DFT results

We ran DFT-LDA on Zr₃S₄Te₂ [P-3m1, #164] (+1% biaxial strain in the (0001) plane) and found that its N(E) within ~0.2 eV of EF is 0.268 states/eV per atom, its strain-induced change in total energy is 1.413 meV/atom and its mean in-plane normal stress in the tension-positive convention is 1.000 GPa.